{"formula": "low-density non-crystalline InGaZnO4 (mass density 5.24 g/cm³)", "case": "O atom (bonded to 2 In and 1 Ga; 2.81 Å from the defect) at an O vacancy holding one H (charge +1; as H on metal; the missing O was bonded to 2 Ga and 2 Zn; nearest metals Ga at 1.8 Å, Ga at 1.9 Å, Zn at 2.6 Å, Zn at 3.3 Å and Zn at 3.6 Å)", "xc": "LAK on r2SCAN geometries", "remark": "such values missed their lab check; a learned potential made the glass", "quadrupole coupling C_Q of ¹⁷O [MHz]": 4.30}
{"formula": "wurtzite AlN", "sg": "P63mc", "case": "O on N's site next to Zr on Al's site, charge 0, Cs symmetry, atom: the defect's O, with 3 Al and 1 Zr as neighbours", "xc": "HSE06 at r2SCAN's lattice", "remark": "the ground state's spin is unsure", "single-atom (Einstein) wavenumber (stiffest axis, with all other atoms held) [cm-1]": 596}
{"formula": "gas-phase dissociation Hf(NH2)(NMe2)⁻ → Hf(NH2) + NMe2⁻", "xc": "ωB97M-V//ωB97X-D3(BJ)", "remark": "not checked against measurements; more diffuse functions might bind the anion more", "dissociation energy at 0 K [eV]": 3.42}
{"formula": "hexagonal Ru (ruthenium metal)", "sg": "P6_3/mmc, no. 194", "case": "I3 (T2) fault on the (0001) plane", "xc": "r2SCAN", "remark": "not checked against measurements", "fault energy [mJ/m²]": 822, "fault energy before relaxation [mJ/m²]": 900}
{"formula": "Co_Al substitution at the Σ3 (112)[1-10] STGB in CsCl-type RuAl", "case": "1.15 solute atoms/nm²", "xc": "PBEsol + Landauer transport", "remark": "the same calculation in r2SCAN missed its lab check on pure metals' clean boundaries; what a magnetic solute adds depends strongly on the functional; the functionals differ on the solute's moment; may not be converged", "specific resistance of one spin channel alone (spin up) [fΩ m²]": 1.55, "specific resistance of one spin channel alone (spin down) [fΩ m²]": 1.65}
{"formula": "hydroxylated monoclinic HfO2(001), with 7.6 bridging OH per nm²", "case": "reaction O-H* + O-HfCl3* → (O)2HfCl2* + HCl (later ligand exchange; following O-H* + HfCl4 → O-HfCl3* + HCl; the grafted Hf is bonded to two O and one OH of the surface; one surface proton has also moved), 1.06 nm² cell", "xc": "rev-vdW-DF2//r2SCAN+rVV10", "remark": "not checked against measurements; may be largely strain", "reaction energy (to the separated products) [eV]": 1.62, "reaction energy (to the adsorbed products, before desorption) [eV]": 1.23, "desorption energy of the gaseous product [eV]": 0.40}
{"formula": "the aqueous cleavage of the Ge-Ge bond of Ge(GeH3)(OH)2-GeH3 (a cluster model of germanium) by HF", "case": "3 further explicit waters, etchant at 1 mol/L, associative path", "xc": "ωB97M-V/C-PCM//B3LYP-D4", "remark": "this method missed its lab check; ωB97M-V's barriers for Ge and SiGe are far above those from measured etch rates", "Gibbs energy barrier at 25 °C (largest rise from the reactants or any minimum reached first) [kJ/mol]": 132.9, "log10 of the Eyring rate per bond in s⁻¹ (25 °C, 1 mol/L of etchant)": -10.5}
{"formula": "freestanding (101)-oriented ZrO2 thin film 8 cation layers thick, cut from the ferroelectric orthorhombic Pca2_1 phase", "case": "top and bottom surfaces each losing 3 O per 37 Å² cell and gaining 2 F per O lost, polar direction c", "xc": "one-shot HSE06 on r2SCAN+rVV10 orbitals and geometries", "remark": "this method missed its lab check; it may have no barrier to the lower form; only metastable; the k-mesh can miss a band edge", "ionisation energy (from the bulk band edge, polarization's positive face) [eV]": 9.59, "ionisation energy (from the bulk band edge, polarization's negative face) [eV]": 10.64}
{"formula": "hydrogen-terminated Si0.5Ge0.5 (100)-(2×1) with singly capped dimer atoms, modified by adding 2.4 × 10¹⁴ cm⁻² of HCl", "case": "recoil ejection of GeH2 from the surface, GeH2 with 2 Ge-Ge bonds to the surface given 5.174 eV of translational energy straight out along the normal, its Ge starting 3.11 Å under the highest atom, single run in a 1.22 nm² cell at 0 K", "xc": "r2SCAN molecular dynamics", "greatest force pulling the GeH2 back [eV/Å]": 3.23, "rise of the GeH2 at the greatest force [Å]": 0.910, "angle of its flight from the normal (as the GeH2 comes clear) [degrees]": 9, "kinetic energy of its lateral motion (as the GeH2 comes clear) [eV]": 0.01, "kinetic energy of its rotation and vibration (as the GeH2 comes clear) [eV]": 0.07, "kinetic energy of the slab (as the GeH2 comes clear) [eV]": 0.79}
{"formula": "t-HfO2:La (P42/nmc) with 12.5% La on the cation sublattice and 3.12% charge-compensating V_O on the O sublattice", "case": "fully relaxed Hf28La4O62 supercell, one special quasi-random structure", "xc": "r2SCAN", "remark": "not checked against measurements; the tetragonal cell is distorted, and is tetragonal only on average; nearer to cubic than to tetragonal", "shortest edge of the pseudocubic cell [Å]": 5.153, "middle edge of the pseudocubic cell [Å]": 5.154, "longest edge of the pseudocubic cell [Å]": 5.206}
{"formula": "trigonal Pd2Al3", "sg": "P-3m1, no. 164", "case": "vacancy on the palladium sublattice (VPd)", "xc": "r2SCAN", "remark": "this method missed its lab check on diffusion in compounds", "effective formation energy (stoichiometric crystal at 300 °C) [eV]": 1.07}
{"formula": "bulk SnO2 (P42/mnm) in which Mo substitutes for 6.25 mol% of the Sn (dopant density 1.7×10²¹ cm⁻³)", "case": "periodically repeated neutral dopants, lattice constants fixed at the undoped r2SCAN values, no SOC", "xc": "LAK on r2SCAN geometries", "remark": "not checked against measurements", "magnetic moment per dopant [μB]": 2, "magnetic moment on Mo [μB]": 1.71, "magnetic moment on Mo's neighbors [μB]": 0.03}
{"formula": "bare Pt(111)", "case": "reaction Ru(tmm)(CO)3 → Ru(tmm)(CO)2* + CO* (Ru(tmm)(CO)3 = tricarbonyl(trimethylenemethane)ruthenium) at a full inhibitor layer of trimethoxy(propyl)silane (bound by Si(nPr)(OMe)3 → SiC6H15O3* + ½ H2; 1.8 per nm²), 1.67 nm² cell, gas at 10 Pa", "xc": "transition-state theory on r2SCAN+rVV10", "remark": "not checked against measurements; from a constrained structure, not a true saddle; the inhibitors move aside, over an unknown barrier; the product can fall back, so it assumes a further step that takes 1 s; the top may be a constrained point on the way into the layer; with estimated vibrations", "log10 of the net rate per site in s⁻¹, ignoring competing reactions (150 °C)": -2.4, "log10 of the net rate per site in s⁻¹, ignoring competing reactions (250 °C)": -4.5, "log10 of the net rate per site in s⁻¹, ignoring competing reactions (350 °C)": -5.9}
{"formula": "cubic W (wolfram)", "sg": "Im-3m, no. 229", "case": "free-standing [111] NW (diameter 1.19 nm), 19 atoms/cell", "xc": "PBEsol + non-self-consistent spin-orbit coupling on rescaled r2SCAN geometries", "density of states at the Fermi level [states/(eV atom)]": 0.788}
{"formula": "the reaction AlCl* → Al* + Cl* on Ni(111)", "xc": "rev-vdW-DF2", "Al-Cl distance in the transition state (breaking bond) [Å]": 2.67, "magnitude of the transition state's imaginary frequency (rigid slab) [cm-1]": 53, "net Bader charge on the adsorbate in the transition state [e]": 0.52, "zero-point correction to the forward barrier [eV]": -0.02}
{"formula": "tetragonal CuAu", "sg": "P4/mmm, no. 123", "case": "coherent (111) twin boundary", "xc": "RPBE on r2SCAN geometries", "remark": "not checked against measurements", "fault energy [mJ/m²]": 6.5}